Calculated properties

According to r2SCAN+rVV10, CuAu-ordered Ga$_{0.5}$Al$_{0.5}$As has an elongation of the equilibrium morphology of 1, a flatness of the Wulff construction of 1.01, an area fraction of the dominant facet family in the Wulff shape of 62 %, a ⟨γ⟩_Wulff of 0.932 J/m^2, an E$_{form}$ (5 nm NP) of -0.348 eV per atom and a Wulff shape sphericity Ψ of 0.92.
At the r²SCAN level, the (210) surface of V6IrGa (Pm-3) shows a surface energy per unit area of 2.84 J/m^2.
At the r2SCANh level, triclinic Pb$_7$HfSn$_8$Te$_{16}$ (P1) shows a total magnetic moment per atom of 0.00 μ_B/atom.
According to r2SCAN+rVV10, triclinic sodium tetratellurite (010) (P$\bar{1}$) has an electron affinity (semilocal DFT) of 2.87 eV and an ionization energy (IE) calculated with a semilocal XC functional of 6.23 eV.
At the the study of a defect (r2SCAN, against HSE06's band edges, with one trapped carrier's self-interaction removed) level, interstitial Li in Bi2Mo3O12 (P21/c) shows a mid-gap defect formation energy in the most favourable chemical-potential limit of -0.43 eV and an interstitial formation energy at mid-gap (elemental reference) of -3.64 eV.
At the NEVPT2 level, orthorhombic CsLuCdTe$_3$ (Cmcm) (ion: Co2+, site: Cd) shows a Co²⁺ ⁴A_2 → ⁴T_1(F) transition energy of 0.611 eV and an energy of the ⁴T_1(⁴P) absorption band of Co²⁺ of 2.19 eV.
According to r²SCAN, tetragonal MgPd$_2$Ag (116) (I4/mmm) has a vacuum work function of 4.30 eV.
According to r2SCAN+U, Li6Mn2O7 (P-1) has a total magnetic moment per atom of 0.00 μ_B/atom.
At the r2SCAN+rVV10 level, tetragonal Mo$_5$Sb$_4$ (I4/m) shows a bulk modulus B$_0$ of 126 GPa.
According to r²SCAN, Chevrel-phase TlMo$_6$Se$_8$ (10$\bar{1}$1) has an E$_{ad}$ (intact CO$_2$, r2SCAN) of -0.35 eV.
According to r2SCAN, against HSE06's band edges, Na substituting for Ca in orthorhombic calcium titanium oxide has a donor energy level below the bottom of the conduction band of 3.16 eV, an acceptor ionization energy of 0.77 eV and a depth of the defect's deepest level from the nearer band edge of 0.77 eV.
According to r²SCAN, the (100) surface of FeCo5Ga2 (I4/mmm) has an O adsorption energy (r2SCAN) of -0.373 eV.
At the r²SCAN level, a Ni interstitial in orthorhombic Pd$_5$Al$_2$Si (Pbam) shows a ΔV on adding one Ni atom of 26.1 Å³ and a total magnetic moment of the cell with one extra Ni atom relative to the pristine cell of 0.00 μB.
At the HSE level, a neutral O vacancy in triclinic Sr$_3$Ga$_4$O$_9$ (P$\bar{1}$) shows a vacancy-induced change in total magnetic moment of 0.00 μB.
At the r²SCAN level, B3 magnesia shows a calculated minimum direct band gap of 4.33 eV. Experimentally, MgO (cubic, Fm-3m) has a band gap of 7.5 eV.
According to r²SCAN, hexagonal Pd$_4$PbSb$_3$ (11$\bar{2}$0) (P$\bar{6}$m2) has a surface energy per unit area of 0.81 J/m^2.
At the HSE level, SmZnPO (R-3m) (remark: 4f levels left out) shows a calculated minimum direct band gap of 2.18 eV and a bandgap calculated with spin–orbit coupling (SOC) of 1.99 eV.
At the HSE level, cubic RuTeSe (P2$_1$3) shows a calculated minimum direct band gap of 1.37 eV and a bandgap calculated with spin–orbit coupling (SOC) of 1.12 eV.
According to r²SCAN, monoclinic Mg$_2$PN$_3$ (Cc) has a bulk modulus B$_0$ of 159 GPa.
According to r²SCAN, the (20-21) surface of LuAl3C3 (P63/mmc) (remark: may be polar) has a surface energy per unit area of 2.08 J/m^2.
At the GGA-PBEsol level, hexagonal ditantalum nitride (P$\bar{3}$1m) shows a shear modulus G of 162 GPa and an elastic modulus (E) of 413 GPa. As measured, Ta2N (P63/mmc) has a Young's modulus of 400 GPa (film, vacuum annealed at 600 C, on sapphire, nanoindentation).
According to r²SCAN, hexagonal Ti$_3$GeN$_2$ (10$\bar{1}$0) (P6$_3$/mmc) has a surface energy per unit area of 1.59 J/m^2.
At the the study of a defect (r2SCAN, against HSE06's band edges) level, a H interstitial in trigonal BaMgO$_2$ (P3$_1$21) shows a mid-gap defect formation energy in the most favourable chemical-potential limit of 0.87 eV.
According to r2SCAN+rVV10, the (101) surface of perovskite BaZrS3 (Pnma) (remark: may be polar) has a surface energy per unit area of 0.75 J/m^2.